DFT results

| crystal | space group | system | functional | remark | result | experiment |
|---|---|---|---|---|---|---|
| SrLa2HfO6 | R3 | - | HISS | - | elastic Debye temperature θD 376.1 K | - |
| AgCu2Sn2 | P-6m2 | - | MS0 | - | volume per atom 18.8 A^3/atom | - |
| In2SeS | P2/m | - | LDA | doubtful: it relaxed to a cell whose proportions differ from the given one's by over 8% | volume per atom 23.4 A^3/atom | - |
| LaTiTaO6 | P-31c | +0.5% equibiaxial strain in (0001) | DD-PBE0 | - | computed smallest valence-to-conduction band gap at the same k-point 5.721 eV | - |
| Sr2MgS3 | P-3m1 | - | PET-MAD-S 1.6 (machine-learned potential) | - | volume per atom 24.0 A^3/atom | - |
| WOCl4 | I4 | - | r2SCAN+rVV10 | - | ΔHf -1.44 eV per atom | formation enthalpy = -671 kJ/mol (298 K) |
| LaAuGa6 | P4/mmm | - | PBEsol | - | compression modulus 84 GPa | - |
| TiIrRhPt | Pmmm | - | r²SCAN | without LO-TO splitting | highest optical phonon frequency at Γ 222 cm^-1 | - |